[mBEEF] CrFe (Pmma) (remark: doubtful): calculated bandgap = 0.00 eV
[LDA] Pd6Cu2B (Fm-3m): calculated bandgap = 0.00 eV
[LDA] Sb2GaPAs2 (Imm2), on the lattice of In2GaPAs2: calculated bandgap = 0.00 eV
[PBEsol] Mg2CdZnO4 (Pm), +1.6% uniaxial strain along [100], other dimensions held: calculated bandgap = 1.36 eV